| compound | space group | theory | volume [Å³ per atom] |
|---|---|---|---|
| CuPt4 | Fmmm, orthorhombic | hybrid DFT (HSE06) | 14.5 |
| SnSi9 | R3m, rhombohedral | DFT (r2SCAN) | 21.5 |